With MACE-MPA-0 (machine-learned potential), we obtain for ordered Pd2Ge0.5Si0.5 (P-6) a shear modulus (Hill average) of 49.75 GPa, a Young's modulus (Hill average) of 135.4 GPa, an elastic constant C11 of 229.5 GPa, an elastic constant C12 of 133.4 GPa, an elastic constant C13 of 143.0 GPa and an elastic constant C33 of 176.5 GPa.
Calculations on Ti2WPtSi4 (Pm) with PET-OMat-S (machine-learned potential) yield a shear modulus (Hill average) of 57.84 GPa and a Young's modulus (Hill average) of 154.4 GPa.
Calculations on ZrNBr (Pmmn) with MACE-MPA-0+D3(BJ) (machine-learned potential) yield a shear modulus (Hill average) of 28.01 GPa, a Young's modulus (Hill average) of 69.68 GPa and a Poisson's ratio (Hill average) of 0.244.
Calculations on LiAgCl2 (P4/mmm) with GGA-PBE yield a shear modulus (Hill average) of 11.25 GPa, a Young's modulus (Hill average) of 30.60 GPa, an elastic constant C11 of 51.85 GPa, an elastic constant C12 of 29.20 GPa and an elastic constant C13 of 28.62 GPa.
Calculations on Rb2InScSe4 (I-42m) with AM05 yield a shear modulus (Hill average) of 11.13 GPa, a Young's modulus (Hill average) of 28.09 GPa, an elastic constant C11 of 35.35 GPa, an elastic constant C12 of 7.30 GPa and an elastic constant C13 of 7.66 GPa.
Calculations on ordered Si0.5Ge0.5 (C2/m) with GFN1-xTB (tight binding) yield a shear modulus (Hill average) of 39.51 GPa, a Young's modulus (Hill average) of 101.1 GPa, a Poisson's ratio (Hill average) of 0.280, a Vickers hardness (empirical estimate) of 5.966 GPa, a longitudinal speed of sound in a polycrystal of 5.981 km/s and a transverse speed of sound in a polycrystal of 3.307 km/s.
With PET-OMat-S (machine-learned potential), we obtain for Zn3B2Ge3C2 (P-6m2) a shear modulus (Hill average) of 40.29 GPa, a Young's modulus (Hill average) of 106.7 GPa, an elastic constant C11 of 197.6 GPa, an elastic constant C12 of 86.44 GPa, an elastic constant C13 of 67.49 GPa and an elastic constant C33 of 115.4 GPa.
With MACE-MPA-0 (machine-learned potential), we obtain for Li2ScTaIr4 (R-3m) a shear modulus (Hill average) of 79.15 GPa, a Young's modulus (Hill average) of 206.9 GPa, an elastic constant C11 of 300.0 GPa, an elastic constant C12 of 131.7 GPa, an elastic constant C13 of 109.4 GPa and an elastic constant C33 of 308.6 GPa.